Crystal, Space group, Case, Theory, Remark, Result
GeS3Se3Y8, R-3m, -, WC, -, electronic DOS in a window of about ±0.4 eV centered on the Fermi energy 0.425 states/eV per atom
Al5CoCu2Ru2, P4mm, "neutral cobalt-on-copper antisite (next to 8 Al, 5 Cu and 1 Ru), periodic cell with 40 atoms", mBEEF, -, electronic DOS in a window of about ±0.4 eV centered on the Fermi energy 0.403 states/eV per atom; spin polarisation near the Fermi level -6.65 %
Pd3V2, I4/mmm, -, WC, -, electronic DOS in a window of about ±0.4 eV centered on the Fermi energy 0.999 states/eV per atom
NiAl7, Fm-3m, "neutral Ni vacancy, 64-atom cell", DFT-HSE06, doubtful, electronic DOS in a window of about ±0.4 eV centered on the Fermi energy 0.369 states/eV per atom